Calculated properties

1. Zn at the coincidence interface of Mo(110) with O-terminated α-quartz SiO2(0001), substituting on the most open Mo site, one solute atom per 1.19 nm², matched at 17:6 surface cells, rotated by 4.7°, SiO2 strained by -0.9% and -4.3%: r2SCAN meta-GGA (remark: not checked against measurements; an idealized interface, with no sites tried inside the SiO2; the partner has distorted) segregation energy from a substitutional site in bulk Mo (negative if bound) 0.04 eV
2. one H atom captured in an O vacancy in a-InSnZnO_x (In:Sn:Zn = 1:1:1), charge -1, with H bonded to Zn at 1.59 Å, Zn at 1.71 Å, and 2.66 Å from the nearest O: r2SCAN meta-GGA (remark: a learned potential made the glass; this method's wavenumbers just missed their lab check) highest harmonic wavenumber of H 1750 cm-1, Bader charge of H -0.45 e
3. gas-phase formation of SiBr$_3$I and SiH$_2$BrI from SiBr$_4$ and SiH$_2$I$_2$ via ligand exchange: transition-state theory with Eckart tunneling on r²SCAN-D4//ωB97X-D3(BJ) (remark: not checked against measurements) log10 of the rate constant in cm³ molecule⁻¹ s⁻¹ (100 °C, high-pressure limit) -39.1, log10 of the rate constant in cm³ molecule⁻¹ s⁻¹ (200 °C, high-pressure limit) -34.0, log10 of the rate constant in cm³ molecule⁻¹ s⁻¹ (300 °C, high-pressure limit) -30.7, log10 of the rate constant in cm³ molecule⁻¹ s⁻¹ (400 °C, high-pressure limit) -28.4
4. RuH$_2$(PF$_3$)$_4$* → RuH$_2$(PF$_3$)$_3$* + PF$_3$* on RuAl(100) with Al termination and a C$_2$H$_5$ precoverage of 4.3 per nm², 1.61 nm² cell: rev-vdW-DF2 (remark: the barrier may be too high, as the path starts above the reactants' lowest state) Ru-P distance in the transition state (breaking bond) 2.71 Å, magnitude of the transition state's imaginary frequency (rigid slab) 104 cm-1, net Bader charge on the adsorbate in the transition state -1.04 e, zero-point correction to the forward barrier -0.13 eV
5. cubic indium phosphide (space group F$\bar{4}$3m), gold in an interstitial position, charge +1, no free-carrier scattering, 1e20 defects/cm³: HSE06 (partly with r²SCAN force constants) + T-matrix and Boltzmann transport (remark: the same calculation in r2SCAN missed its lab check on dopants that give free carriers; the defect's scattering is probably a little low; rough, as an atom is too loosely held to be harmonic) lattice thermal conductivity at 200 K 21.1 W/(m K), lattice thermal conductivity at 400 K 13.5 W/(m K), lattice thermal conductivity at 600 K 10.1 W/(m K)
6. CuAu-ordered Ga$_{0.5}$Al$_{0.5}$As (space group P$\bar{4}$m2), niobium dopant on a gallium site, an ordered alloy: r²SCAN with HSE06 band edges zero phonon line (electron capture at charge +1) 1.28 eV, relaxation energy (electron capture at charge +1) 0.12 eV, mean phonon energy (electron capture at charge +1) 35 meV, lower bound on the Huang Rhys factor (electron capture at charge +1) 3.6, classical barrier to nonradiative capture (electron capture at charge +1) 2.70 eV, emission width at 300 K (electron capture at charge +1) 0.20 eV
7. hafnium disulfide (space group P$\bar{3}$m1), cleavage on the (0001) plane, 1T polytype, cut between atomic planes 3.00 Å apart, with S outermost on both sides: r²SCAN+rVV10 rigid separation energy (at a rigid opening of 1.05 Å) 0.129 J/m², rigid separation energy (at a rigid opening of 1.4 Å) 0.169 J/m², rigid separation energy (at a rigid opening of 1.9 Å) 0.211 J/m², rigid separation energy (at a rigid opening of 2.6 Å) 0.247 J/m², rigid separation energy (at a rigid opening of 3.6 Å) 0.274 J/m², rigid separation energy (rigidly separated, far apart) 0.314 J/m²
8. F-Ge(110) surface with each top Ge atom singly terminated, etch step (*Ge)GeF3 + *Ge-F → *Ge + *Ge + GeF4(g) (GeF4 leaving, with a neighbour's F; once the site has reacted with 2 F2), 1.36 nm² cell: r²SCAN+rVV10 (remark: not checked against measurements; may include the relief of strain in an etched pit; other bonds change too) reaction energy (to the adsorbed products, before desorption) 1.01 eV